Within PET-OMAD-S (machine-learned potential), trigonal In₂Al₄P₃As₃ (#156) is found to have a bulk modulus of 69 GPa. tetragonal TaCu₂Al₅ (#139) was studied in DFT-PBEsol, where its bulk modulus equals 129 GPa. monoclinic ZrTi₂Ta₆ (#12) was studied in DFT-r2SCAN, where its bulk modulus equals 162 GPa. Nb3Ir (Pm-3n) was studied in MACE-MPA-0 (machine-learned potential), where its bulk modulus equals 202 GPa.